r²SCAN with HSE06 band edges predicts that a N_i center in orthorhombic ZrO2 in Pca2_1 (in the growth that favours it most, with chemical potentials relative to the elements of -1.03 eV for N) (remark: a lower state may be missing; not checked against measurements) has a formation energy at the VBM for charge state +3 of 0.55 eV, a formation energy at the VBM for charge state +2 of 1.99 eV, a formation energy at the VBM for charge state +1 of 3.41 eV, a formation energy at the VBM for charge state 0 of 5.49 eV, a formation energy at the VBM for charge state -1 of 8.22 eV and a formation energy at the VBM for charge state -2 of 12.20 eV.
r²SCAN with HSE06 band edges + a hydrogenic model with r²SCAN's band mass predicts that a Cu_i center in beta-MoSi2 in P6_222 (in the growth that favours it most, with chemical potentials relative to the elements of 0 eV for Cu) (remark: an unsure finite-size correction; a lower state may be missing; not checked against measurements) has a formation energy at the VBM for charge state 0 of 4.11 eV.